Computed values

## Ga2Se5 (space group C2, No. 5)
r2SCAN+rVV10 results
formation energy with respect to competing phases: 29 meV atom⁻¹

## Lu3O4F (space group C2/m, No. 12)
r²SCAN results
formation energy with respect to competing phases: 60 meV atom⁻¹